Calculated properties

crystal; symmetry; system; theory; remark; highest zone-center phonon [cm⁻¹]
TiRuNiAl; F-43m, #216; -; r2SCAN; without LO-TO splitting; 328
Hg5S2SeTe2; C2/m, #12; -; PBEsol; without LO-TO splitting; 205
D022 VPt3; I4/mmm, #139; (100) biaxial strain, ε = +2%; MEAM (force field); without LO-TO splitting; 339
Ba2AlBiO6; Fm-3m, #225; -; r2SCAN; without LO-TO splitting; 685
GdScCu2O2Te2; P4mm; -; r2SCAN; without LO-TO splitting; 489
CuSnBi; F-43m, #216; at 3 GPa; GAM; without LO-TO splitting; 129
LaGaSi2; P-3m1; on the lattice of LaAlSi2; r2SCAN; without LO-TO splitting; 330
Pd5ZnAs; P4/mmm, #123; -; vdW-DF3-opt1; without LO-TO splitting; 246
L12 PtNi3; Pm-3m, #221; +2% equibiaxial strain in (110), other strain components zero; PBEsol; without LO-TO splitting; 247
Mg2Zn3CdS2Se4; P1, #1; -4.5% equibiaxial strain in (100), other strain components zero; HSE06; without LO-TO splitting; 408
Al5P4Sb; Imm2; on the lattice of Ga5P4Sb; PET-OMAD-S (machine-learned potential); without LO-TO splitting; 443
Al2WMo; P4mm, #99; -; PBEsol; without LO-TO splitting; 363